DFT results

At the LAK on r2SCAN geometries level, an O atom (bonded to 1 In, 1 Ga and 2 Zn; to 2 In, 1 Ga and 1 Zn without the defect; 2.44 Å from the defect) at interstitial H (charge -1; as H on metal; nearest metals In at 1.9 Å, In at 2.1 Å, Ga at 2.2 Å, Zn at 3.0 Å and Zn at 3.1 Å) in non-crystalline In–Ga–Zn oxide with [In]:[Ga]:[Zn] = 5:1:3 (remark: such values missed their lab check; a learned potential made the glass; usually not the lowest form at this charge) shows an electric quadrupole coupling constant C_Q of the O-17 nucleus of 2.84 MHz.
At the HSE06 on r2SCAN geometries level, an O atom (bonded to 2 In, 1 Ga and 1 Zn at 1.93 to 2.26 Å) in a-InGaZnO4 (low density, 5.24 g/cc) (melt-quench model no. 5, without defects) (remark: such values missed their lab check; a learned potential made the glass) shows an electric quadrupole coupling constant C_Q of the O-17 nucleus of 2.41 MHz.
At the HSE06 on r2SCAN geometries level, an O atom (neighbours Ga at 1.85 Å (which has 4 O), Ga at 1.86 Å (4 O), In at 2.30 Å (6 O); 2.38 Å from the defect) at an O vacancy (charge 0; the missing O was bonded to 1 In and 3 Ga; nearest metals Ga at 1.4 Å, Ga at 1.5 Å, Ga at 2.4 Å, In at 2.4 Å and Ga at 3.2 Å) in amorphous In-Ga-Zn oxide (In:Ga:Zn = 1:3:2) (remark: such values missed their lab check; a learned potential made the glass) shows an electric quadrupole coupling constant C_Q of the O-17 nucleus of 6.00 MHz and a quadrupolar asymmetry parameter ηQ of 0.46.
At the r2SCAN level, an O atom (bonded to 2 In and 2 Zn; 3.16 Å from the defect) at an O vacancy (charge 0; the missing O was bonded to 3 In; nearest metals In at 1.8 Å, In at 1.9 Å, In at 2.3 Å, Zn at 3.1 Å and Zn at 3.2 Å) in amorphous In-Zn oxide (In:Zn = 1:5) (remark: such values missed their lab check; a learned potential made the glass) shows an electric quadrupole coupling constant C_Q of the O-17 nucleus of -2.63 MHz and a quadrupolar asymmetry parameter ηQ of 0.62.
At the HSE06 on r2SCAN geometries level, an O atom (bonded to 1 In and 3 Zn; 3.83 Å from the defect) at an O vacancy (charge +2; the missing O was bonded to 1 In and 3 Zn; nearest metals Zn at 2.0 Å, Zn at 2.0 Å, Zn at 2.3 Å, In at 2.4 Å and In at 3.3 Å) in non-crystalline In–Ga–Zn oxide with [In]:[Ga]:[Zn] = 1:1:2 (remark: such values missed their lab check; a learned potential made the glass; includes a lasting rearrangement of the glass) shows an electric quadrupole coupling constant C_Q of the O-17 nucleus of 2.25 MHz.
According to r2SCAN, an O atom (bonded to 3 In at 2.06 to 2.21 Å) in non-crystalline In–Ga–Zn oxide with [In]:[Ga]:[Zn] = 3:1:1 (melt-quench model no. 4, without defects) (remark: such values missed their lab check; a learned potential made the glass; the sign means little, as η is near 1) has an electric quadrupole coupling constant C_Q of the O-17 nucleus of 3.75 MHz and a quadrupolar asymmetry parameter ηQ of 0.93.
According to LAK on r2SCAN geometries, an O atom (bonded to 4 Zn; to 3 Zn without the defect; 3.35 Å from the defect) at interstitial H (charge -1; as a hydroxyl; nearest metals Zn at 2.5 Å, Ga at 2.5 Å, In at 2.6 Å, Zn at 2.6 Å and Zn at 2.9 Å) in non-crystalline In–Ga–Zn oxide with [In]:[Ga]:[Zn] = 1:3:6 (remark: such values missed their lab check; a learned potential made the glass; metals trap two of the electrons, and in HSE06 such forms are almost never as stable as charge +1; includes a lasting rearrangement of the glass) has an electric quadrupole coupling constant C_Q of the O-17 nucleus of -1.78 MHz.
According to HSE06 on r2SCAN geometries, an O atom (bonded to 1 In and 2 Ga; 3.39 Å from the defect) at interstitial H (charge +1; as a hydroxyl; nearest metals Ga at 2.4 Å, In at 2.7 Å, In at 2.7 Å, Ga at 2.9 Å and Ga at 3.1 Å) in non-crystalline In–Ga–Zn oxide with [In]:[Ga]:[Zn] = 4:1:1 (remark: such values missed their lab check; a learned potential made the glass) has an electric quadrupole coupling constant C_Q of the O-17 nucleus of 4.74 MHz.